DFT results

* single Cu adatom at a type-A step edge (square microfacet) of Re(0001): r²SCAN+rVV10 distance to the nearest Re atom (at the step's foot) 2.54 Å, Bader charge (at the step's foot) -0.07 e, magnitude of its Hirshfeld spin moment (at the step's foot) 0.00 μB